When monoclinic Ag2MnO2 in C2/m, #12 is calculated with r2SCAN+rVV10, the calculated energy gap is 0.00 eV. We ran r2SCAN+rVV10 on hexagonal ordered Rb0.5Na0.5Te in P63/mmc, #194 and found that its enthalpy of formation is -0.88 eV per atom.